| crystal | symmetry | case | theory | remark | result |
|---|---|---|---|---|---|
| zinc blende lead selenide | - | - | GAM | - | maximum phonon frequency at Γ (simulation cell) 124.5 1/cm |
| hexagonal tungsten mononitride | P-6m2 | - | PET-OMat-S (machine-learned potential) | - | lowest q = 0 optical phonon frequency ν_opt (minus sign if imaginary) 328.2 1/cm |
| Rb2PdO2 | Cmc21 | - | DFT-LDA | doubtful: it includes the strain energy of another functional's geometry | enthalpy of formation -1.26 eV atom⁻¹ |
| ordered CuS0.5Te0.5 | R3m | - | r2SCAN+SOC | - | density of electronic states g(E) within roughly 0.2 eV on either side of the Fermi level 0.708 states/eV per atom |
| Y2Co2RhSn | C2/m | - | r2SCAN meta-GGA | doubtful: it relaxed to a cell whose proportions differ from the given one's by over 8% | atomic volume 18.4 Å³ per atom |
| W3MoSe2Te6 | P3m1 | -1.2% uniaxial strain along [1-100] | r2SCANh | - | computed smallest valence-to-conduction band gap at the same k-point 0.692 eV |
| V8Pd | I4/mmm | - | HSE06 hybrid DFT | - | atomic volume 13.2 Å³ per atom |
| Ga7PBi6 | I-4m2 | - | HSE06 hybrid DFT | - | atomic volume 30.1 Å³ per atom |
| Hg2Cd3S3Te2 | R3m | - | PET-OMat-S (machine-learned potential) | - | elastic stiffness coefficient c44 10.24 GPa; VRH Poisson's ratio 0.360; aggregate compressional wave velocity V_P 3.170 km/s; S-wave velocity of the polycrystalline material 1.484 km/s; θ_D from the mean sound velocity 159.5 K |
| Bi2OS2 | P4/nmm | - | rVV10 | - | atomic volume 22.8 Å³ per atom |
| TaTi2W3 | P4/mmm | - | HSE06 hybrid DFT | - | enthalpy of formation 0.11 eV atom⁻¹ |
| BaAl2Ge2O8 | P-3 | - | PBEsol+D3 | doubtful | directionally averaged hole effective mass (harmonic mean) 6.155 m_0 |
| YZrTe | P4/nmm | - | r2SCAN+SOC | - | atomic volume 25.0 Å³ per atom |
| Tl3ClBr2 | P-3m1 | - | MACE-MPA-0 (machine-learned potential) | without LO-TO splitting | ω_max(Γ) 167 1/cm |
| Heusler MnCo2Si | - | +4.5% equibiaxial strain in (110), other strain components zero | HSE06 hybrid DFT | without LO-TO splitting | ω_max(Γ) 304 1/cm |
| GaAl4Sb5 | I-4 | - | DFT-LDA | doubtful | average electron effective mass 0.29 m_0 |
| IrPdO2 | R-3m | - | HSE06 hybrid DFT | - | elastic stiffness coefficient c33 428.0 GPa; elastic stiffness coefficient c44 44.98 GPa; VRH Poisson's ratio 0.363; aggregate compressional wave velocity V_P 5.218 km/s; S-wave velocity of the polycrystalline material 2.420 km/s; θ_D from the mean sound velocity 350.3 K |
| NbRuSi | P4/nmm | - | HSE06 hybrid DFT | - | bulk elastic modulus 206 GPa |
| Pb2Sn2HgS5 | Cm | - | RS-DDH+SOC | - | computed band gap 0.72 eV |
| Mg2CdZn2Se5 | R3m | +1.5% equibiaxial strain in (0001), other strain components zero | r2SCAN meta-GGA | - | lowest q = 0 optical phonon frequency ν_opt (minus sign if imaginary) 32.86 1/cm; average high-frequency dielectric constant 5.519; static refractive index n(0) averaged over directions 2.349 |
| Sn3Hg2PbS6 | P-31m | - | vdW-DF3-opt2 | - | computed band gap 0.00 eV |
| RbCaH2F | P4/mmm | uniaxially strained by +0.8% along [100] | N12 | - | static dielectric constant κ 12.9 |
| Zr2AuGa | P4/mmm | - | vdW-DF3-opt2 | - | density of electronic states g(E) within roughly 0.2 eV on either side of the Fermi level 0.790 states/eV per atom; average v_F 4.082 10⁵ m/s |
| K2LiScI2Br4 | I4/m | - | r2SCAN meta-GGA | - | ρ_calc 3.632 g cm⁻³; ⟨d_NN⟩ 2.886 angstrom; lattice parameter a 7.352 angstrom; unit-cell parameter c 11.90 angstrom; Br–neighbour distance averaged over the 2 closest atoms 2.687 angstrom; I–neighbour distance averaged over the 2 closest atoms 2.975 angstrom |